First-principles data

formula	space group	functional	remark	theoretical minimum direct band gap [eV]
PbSnC2	P-4m2	DFT-LDA	doubtful: the gap is so narrow that the bands may be crossed or inverted	0.061